Relaxed structures from a DFT study of these cases:
- solid Fe2(C3H6Se2)(CO)6 (C3H6Se2 has SMILES [Se-]CCC[Se-]); molecular crystal, an ordered model of a disordered crystal
- gaseous Fe2(C3H6Se2)(CO)6 (C3H6Se2 has SMILES [Se-]CCC[Se-]); an ordered model of a disordered crystal

They can include metastable forms, forms that only their symmetry keeps from distorting, and reference structures, such as a clean host or a free molecule. Many lattices were held, and may come from another functional.

The crystal (Fe2(C3H6Se2)(CO)6), relaxed in rev-vdW-DF2 with the lattice free:
{"group": "P2_1", "cell": {"a": 6.915, "b": 13.202, "c": 7.935, "beta": 109.1}, "sites": [["C", "2a", 0.0161, 0.8646, 0.0705], ["C", "2a", 0.0271, 0.6235, 0.0892], ["C", "2a", 0.056, 0.7586, 0.6351], ["C", "2a", 0.2109, 0.9574, 0.3855], ["C", "2a", 0.2266, 0.5381, 0.4136], ["C", "2a", 0.2547, 0.7102, 0.7466], ["C", "2a", 0.4033, 0.8737, 0.1723], ["C", "2a", 0.4169, 0.6134, 0.198], ["C", "2a", 0.4431, 0.7609, 0.7287], ["Fe", "2a", 0.2166, 0.8431, 0.2726], ["Fe", "2a", 0.226, 0.649, 0.2903], ["H", "2a", 0.0528, 0.8403, 0.6611], ["H", "2a", 0.0762, 0.2228, 0.3408], ["H", "2a", 0.2552, 0.6283, 0.7188], ["H", "2a", 0.2629, 0.7167, 0.8879], ["H", "2a", 0.4157, 0.2256, 0.1835], ["H", "2a", 0.4481, 0.8424, 0.7593], ["O", "2a", 0.1019, 0.1077, 0.0457], ["O", "2a", 0.1122, 0.3799, 0.065], ["O", "2a", 0.206, 0.0329, 0.4599], ["O", "2a", 0.2272, 0.4639, 0.4935], ["O", "2a", 0.4597, 0.0884, 0.864], ["O", "2a", 0.4761, 0.3949, 0.8952], ["Se", "2a", 0.0192, 0.2478, 0.629], ["Se", "2a", 0.4803, 0.7526, 0.4903]]}

A free molecule (9 C, 2 Fe, 6 H, 6 O and 2 Se atoms), relaxed in rev-vdW-DF2:
25
pbc="F F F"
H 2.373 -2.218 -0.705
H 2.768 -0.854 0.381
H 1.396 -0.506 2.516
H 0.059 -1.629 2.896
H 0.284 -2.677 0.619
H 1.752 -2.837 1.589
O 2.649 2.41 1.308
O 0.582 3.159 -2.647
O -1.654 3.728 0.833
O -2.142 -3.035 -0.881
O -1.719 0.4 -3.678
O -3.958 0.969 -0.193
C 1.678 2.136 0.729
C 0.437 2.566 -1.658
C -0.92 2.911 0.454
C -1.814 -1.919 -0.852
C -1.566 0.156 -2.552
C -2.924 0.501 -0.439
Se 0.986 -0.251 -1.294
Se -0.771 0.196 1.441
C 1.946 -1.461 -0.031
C 0.589 -1.116 2.081
C 1.115 -2.102 1.059
Fe 0.21 1.683 -0.14
Fe -1.355 -0.213 -0.836
